Calculated properties

r2SCAN+rVV10 gives the band of the bend of OH bonded to two Hf and Mo (the higher in wavenumber of 2 such; one mode per cell) at the reacting site after the step N-H* + MoO2Cl2 → N-MoO2Cl* + HCl on aminated monoclinic HfO2(001) with 3.8 bridging NH2 and 3.8 bridging OH per square nanometre (simulation cell of 1.1 nm²) (remark: such values missed their lab check in r2SCAN+rVV10; the product may have lower forms) a harmonic wavenumber of 952 cm-1 and a harmonic wavenumber with D in place of H of 708 cm-1.
r2SCAN+rVV10//rev-vdW-DF2 predicts that CH3CH2OH/Ir(111) with 1.9 EtCp nm⁻² preadsorbed (A = 1.61 nm²) (remark: the same calculation in rev-vdW-DF2 missed its lab check on clean surfaces; the clean surface's cell may differ in width; it binds differently on the clean surface) has a change in adsorption energy from the clean surface (positive if weaker) of 0.25 eV.
DD-PBE0 on r2SCAN geometries predicts that interstitial Ge in amorphous AlN (charge q = +2, EF − E_VBM = Eg/2, mean of the per-cell minimum-energy sites) (remark: not checked against measurements; a learned potential made the glass) has a solution energy (against a free Ge atom) of -1.88 eV.
r2SCAN with half a core hole gives an O atom (neighbours Ga at 1.86 Å (which has 3 O), In at 2.12 Å (5 O), In at 2.19 Å (5 O); 3.13 Å from the defect) at an O vacancy (charge 0; the missing O was bonded to 1 In, 1 Ga and 2 Zn; nearest metals Ga at 1.5 Å, In at 1.9 Å, Zn at 2.4 Å, Zn at 2.5 Å and Zn at 3.6 Å) in amorphous InGaZnO4 of low density (5.24 g/cm³) (1 eV broadening, energy scale calibrated to ZnO's measured peak) (remark: not checked against measurements; a learned potential made the glass) a peak cross-section of the O K-edge absorption (1st of 4 peaks) of 1.00 Mb, a peak cross-section of the O K-edge absorption (2nd of 4 peaks) of 0.78 Mb, a peak cross-section of the O K-edge absorption (3rd of 4 peaks) of 0.76 Mb and a peak cross-section of the O K-edge absorption (4th of 4 peaks) of 0.82 Mb.
DFT-PBEsol predicts that the band of the C-C stretch of CH2 bonded to C and Si (mixed with the C-C stretch of CH3 bonded to C; rock of CH3 bonded to C; the lower in wavenumber of 2 such; one mode per cell) at the reacting site after the step N-H* + Si(nPr)(OMe)3 → N-Si(nPr)(OMe)2* + MeOH on β-Si3N4(0001) with 6.0 NH2/nm² and 6.0 NH/nm² (simulation cell of 1.5 nm²) (remark: not checked against measurements; the product may have lower forms) has an infrared intensity (per cell, field normal to the surface) of 0.4 km/mol.
LAK ΔSCF on r2SCAN geometries predicts that an O atom (of a hydroxyl; neighbours Zn at 2.02 Å (which has 4 O), In at 2.15 Å (6 O), In at 2.26 Å (6 O); H at 1.003 Å; 1.0 Å from the defect) at interstitial H (charge +1; as a hydroxyl; nearest metals Zn at 2.2 Å, Zn at 2.5 Å, In at 2.6 Å, In at 2.6 Å and In at 2.8 Å) in indium zinc oxide (amorphous, 1 In per 2 Zn) (remark: a learned potential made the glass; without the cell's charged background, about 0.2 eV higher per unit of positive charge) has a core-level O 1s binding-energy shift (relative to its element's mean in the defect-free film) of 1.34 eV.
HSE06 on r2SCAN+rVV10 geometries predicts that ZrO2 (polar orthorhombic Pca2₁) doped with La on 6.25% of the cation sublattice and charge-balanced by vacancies on 1.56% of O sites (εxx = εyy = -2% referred to the polar phase's (001) plane, this phase's own lowest-energy orientation, one SQS realization, Zr30La2O63) (remark: not checked against measurements) has a highest filled level relative to the polar Pca21 film's (aligned at the anions) of -0.06 eV and a lowest empty level relative to the polar Pca21 film's (aligned at the anions) of -0.07 eV.
HSE06 ΔSCF gives an O atom (bonded to 3 Zr at 1.96 to 2.18 Å; 3.3 Å from the defect's centre; 1.6 Å into the amorphous ZrO2 from the interface) at an O vacancy (charge +2; 2.8 Å into the amorphous ZrO2 from the interface) in a stack of amorphous SiO2 capped with amorphous ZrO2 (remark: atoms' shifts narrowly missed their lab check; one small model of the interface; includes a wider rearrangement of the stack; atoms move off their sites) a core-level O 1s binding-energy shift (relative to the same atom without the defect) of 1.06 eV.
ωB97X-D3(BJ) predicts that the product complex of the gas-phase protolysis Cu(P(CH3)3)(acac) + HI → Cu(P(CH3)3)I + Hacac (singlet; Hacac: acetylacetone (enol), acac: acetylacetonate) has an entropy at 298 K and 1 bar relative to the separated reactants of -143.8 J/(mol K), a O-H distance (additional bond between the two reactants) of 1.60 Å, a O-H Mayer bond order (additional bond between the two reactants) of 0.17 and a total Hirshfeld charge on the first reactant's atoms of 0.31 e.
LAK on r2SCAN geometries gives an In atom (bonded to 6 O; to 7 O without the defect; 2.59 Å from the defect) at interstitial H (charge -1; as a hydroxyl; nearest metals In at 2.5 Å, In at 2.6 Å, In at 2.6 Å, Ga at 2.7 Å and Zn at 3.0 Å) in amorphous 5:1:3 indium-gallium-zinc oxide (remark: such values missed their lab check, which had only other elements; a learned potential made the glass; it may ionize in a larger cell; metals trap two of the electrons, and in HSE06 such forms are almost never as stable as charge +1) a quadrupole coupling C_Q of ¹¹⁵In of 162 MHz.
DFT-PBEsol predicts that an isolated Ru adatom on Ta(110) whose top layer contains Mn at a fraction of 1/4 (remark: the clean slab's structure differs between functionals; the added element's arrangement is assumed) has a distance to the nearest Ta atom (at the easiest hop's saddle) of 2.34 Å, a height above the clean surface's outermost atom (at the easiest hop's saddle) of 1.78 Å, a Bader charge (at the easiest hop's saddle) of -0.76 e and a magnitude of its Hirshfeld spin moment (at the easiest hop's saddle) of 0.07 μB.
r2SCAN+rVV10 gives the reaction Si-O + H2 → Si-H + H-O of one molecule with one Si-O bond in a-SiOₓ (x = 1.75, Si40O70 model) (scission of one 1.63 Å bond chosen for its low-energy product, with 4 O around the attacked silicon and 2 Si subtending 139° at the leaving oxygen) (remark: this method missed its lab check on reaction energies; the glass is a bond-switching model) a reaction energy (from the free gas and the empty glass, negative if favourable) of 0.39 eV.
rev-vdW-DF2//r2SCAN+rVV10 gives the reaction O-H* + Ti(NMe2)4 → O-Ti(NMe2)3* + HNMe2 (first ligand exchange) on hydroxylated MgO(111), with 13.1 bridging OH per nm² (simulation cell of area 0.91 nm²) (remark: not checked against measurements) an adsorption energy before reaction (negative if bound) of -0.72 eV, a reaction energy (from the separated reactants to the separated products) of -0.94 eV, a reaction energy (from the separated reactants to the separated products, at the best site found) of -1.01 eV, a reaction energy (from the separated reactants to the adsorbed products, before desorption) of -0.96 eV and a desorption energy of the gaseous product of 0.02 eV.
ωB97M-V//ωB97X-D3(BJ) predicts that the gas-phase dissociation WCl5(NMe3)⁺ → WCl5 + NMe3⁺ (remark: not checked against measurements; far from the other functionals) has a dissociation energy at 0 K of 0.64 eV.
DFT-r2SCAN gives carbon on the oxygen site with added hydrogen near the interface of a-HfO2 on a-InGaZnO4 (at a depth of 0.9 Å in amorphous InGaZnO4 from interface 1) (remark: one site in one model; includes a wider rearrangement of the stack; its depth differs with its charge; an unsure charge correction; not checked against measurements) a binding energy (positive if bound) relative to interstitial H 5.8 Å into the amorphous InGaZnO4 (Fermi level at mid-gap of amorphous InGaZnO4) of -0.48 eV.
DFT-r2SCAN predicts that the 9 O atoms (those within 4 Å of the defect) at an O vacancy (charge +2; the missing O was bonded to 2 In and 2 Zn; nearest metals Zn at 2.1 Å, Zn at 2.5 Å, In at 2.5 Å, Zn at 2.9 Å and In at 2.9 Å) in indium zinc oxide (amorphous, 1 In per 3 Zn) (remark: not checked against measurements; a learned potential made the glass; includes a lasting rearrangement of the glass; without the cell's charged background, about 0.2 eV higher per unit of positive charge) has a mean initial-state O 1s binding-energy shift (relative to the same atoms without the defect) of 0.19 eV.